Simulation summary

MgCuSi (P4/nmm, #129) by r²SCAN -> ωp 6.17 eV, rms electron group velocity at EF 8.98 ×10⁵ m/s, ρλ 12.0 ×10⁻¹⁶ Ω m², smallest principal plasma frequency 4.85 eV, largest principal plasma frequency 6.73 eV, ρλ product along the best axis 10.3 ×10⁻¹⁶ Ω m²
Zr₆RhPd (R-3, #148) by r²SCAN -> ωp 3.13 eV, rms electron group velocity at EF 2.82 ×10⁵ m/s, ρλ 15.4 ×10⁻¹⁶ Ω m², smallest principal plasma frequency 3.09 eV, largest principal plasma frequency 3.22 eV, ρλ product along the best axis 14.9 ×10⁻¹⁶ Ω m²
Sr₂IrCu₃Ge₄ (P-4m2, #115) by r²SCAN -> ωp 5.03 eV, rms electron group velocity at EF 6.60 ×10⁵ m/s, ρλ 13.6 ×10⁻¹⁶ Ω m², smallest principal plasma frequency 2.74 eV, largest principal plasma frequency 5.85 eV, ρλ product along the best axis 10.2 ×10⁻¹⁶ Ω m²
Ba₂Ag₇Zn₂ (C2/m, #12) by r²SCAN -> ωp 3.97 eV, rms electron group velocity at EF 5.81 ×10⁵ m/s, ρλ 19.7 ×10⁻¹⁶ Ω m², smallest principal plasma frequency 2.18 eV, largest principal plasma frequency 5.05 eV, ρλ product along the best axis 12.9 ×10⁻¹⁶ Ω m²